| formula | space group | case | method | remark | result |
|---|---|---|---|---|---|
| Ge(111):H with one H on every top-layer Ge atom, after uptake of 3.2 HCl per nm² | - | 1.25 nm² cell | r2SCAN+rVV10 | a rebuilt layer, which a real surface needn't reach; from a provisional projection | mean ICOHP of the intact back bonds to Ge before the modification (surface Ge bonded to 1 Cl of the added atoms) -5.29 eV; mean ICOHP of the intact back bonds to Ge after the modification (surface Ge bonded to 1 Cl of the added atoms) -5.34 eV |
| As dangling-bond defect (two As–Ga back bonds, one As–In) after Cl addition, in the interfacial region of Al<sub>2</sub>O<sub>3</sub> on In<sub>0.5</sub>Ga<sub>0.5</sub>As(110) | - | 1.0 Å into the In0.5Ga0.5As from interface 2, the lower (110) face of In0.5Ga0.5As against Al2O3 | DFT-r2SCAN | one site in one model; the site was built around H, so may be tight; a lower structure may be missing; the passivant also bonds to other atoms; a nearby site is lower; a lower state of another sort isn't counted; not checked against measurements | binding energy (positive if bound) relative to a free Cl atom (Fermi level at the VBM of In0.5Ga0.5As) 1.21 eV; binding energy (positive if bound) relative to a free Cl atom (Fermi level at mid-gap of In0.5Ga0.5As) 1.11 eV; binding energy (positive if bound) relative to a free Cl atom (Fermi level at the CBM of In0.5Ga0.5As) 1.02 eV |
| bare Ru(0001) | - | ordered monolayer of the phosphonic acid C10H6F17O3P (R-PO(OH)2 → RPO3H* + ½ H2, R = 1H,1H,2H,2H-perfluorodecyl), 3.17 molecules per nm², 2 per cell | BEEF-vdW on rev-vdW-DF2 geometries | this kind of calculation missed its lab check; such changes were mostly too negative | change in work function on coating -0.32 eV |
| gaseous Co(acac)(C4H6)⁺ | - | quartet, cation of: (acetylacetonato)(butadiene)cobalt | ωB97X-D3(BJ) | a ground state's spin is unsure | O-Co-O angle 99 degrees |
| amorphous In-Zn oxide (In:Zn = 5:1) | - | Zn atom (bonded to 4 O; 3.44 Å from the defect) at interstitial H (charge -1; as H on metal; nearest metals In at 1.9 Å, In at 2.0 Å, In at 2.9 Å, Zn at 3.1 Å and Zn at 3.4 Å) | DFT-r2SCAN | not checked against measurements; a learned potential made the glass; usually not the lowest form at this charge; without the cell's charged background, about 0.2 eV higher per unit of positive charge; with the core hole its sign may differ | initial-state Zn 1s binding-energy shift (relative to its element's mean in the defect-free film) -0.20 eV; initial-state Zn 1s binding-energy shift (relative to the same atom without the defect) -0.25 eV |
| baddeleyite-type hafnia | - | Mg–Ti defect pair (Mg<sub>Hf</sub>–Ti<sub>Hf</sub>), charge -1, spin 1/2, about C1 symmetry | PBEsol on HSE06 geometries | this charge is never the stable one | net spin on all the Hf atoms -0.03 electrons; net spin on all the Mg atoms 0.00 electrons; net spin on all the O atoms 1.04 electrons; net spin on all the Ti atoms 0.00 electrons |
| SiH<sub>3</sub>Cl* → SiH<sub>3</sub>* + Cl* on NbSi<sub>2</sub>(10-12), Si-terminated, 7.8 CH<sub>3</sub> nm⁻² precoverage | - | 1.53 nm² cell | r2SCAN+rVV10//rev-vdW-DF2 | the same calculation in rev-vdW-DF2 missed its lab check on clean surfaces' barriers; the surface itself rearranges; the layer rearranges into a higher form than its reference, and a lower one may exist; the barrier may be too high, as the path starts above the reactants' lowest state; may include a further rebuilding of the surface; the barrier may be too low, as DFT didn't follow the whole path | activation barrier from the adsorbed reactant 0.94 eV; reverse activation barrier from the separately adsorbed products 1.30 eV |
| carbon (C) | Fd-3m | (111) cleavage with H occupying interstitial sites on the fracture plane, 9.12 H per nm² or 1 per 2 primitive cells of the plane, neutral cell, cut between atomic planes 1.54 Å apart | DFT-r2SCAN | the guests' form in the crystal is probably only metastable | traction (at a rigid opening of 2.2 Å) 2.07 GPa |
| Ti(N(CH3)2)2Cl2 adsorbed on Al-terminated Al3Ti(110) precovered with 7.1 CH3 per nm² | - | 1.4 nm² cell | r2SCAN+rVV10//rev-vdW-DF2 | the same calculation in rev-vdW-DF2 missed its lab check on clean surfaces; an adsorbed state may be short-lived; the layer has a lower arrangement that the search missed; the layer is metastable | adsorption energy (negative if bound) -0.51 eV |
| the gas-phase ligand exchange WBr5 + TiCl4 → WBr4Cl + TiBrCl3 | - | - | CCSD(T)//ωB97X-D3(BJ) | not checked against measurements; strong spin-orbit coupling is left out | reaction enthalpy at 298 K 0.7 kJ/mol |
| Mo | Im-3m | H-O pair (interstitial H and interstitial O), 108-site supercell, 3.17 Å apart, sharing 1 host neighbour, H beside 4 Mo, O beside 5 Mo | DFT-r2SCAN | not checked against measurements | binding energy (positive if they attract) 0.067 eV |
| bimolecular gas-phase exchange TaH<sub>2</sub>(CH<sub>3</sub>O)<sub>3</sub> + SiH<sub>4</sub> → TaH<sub>3</sub>(CH<sub>3</sub>O)<sub>2</sub> + SiH<sub>3</sub>OCH<sub>3</sub> | - | - | r2SCAN-D4 on a saddle from the learned potential OrbMol-v2 | not checked against measurements; DFT didn't confirm this saddle | transition-state electronic energy relative to the separated reactants (singlet path) 12.6 kJ/mol |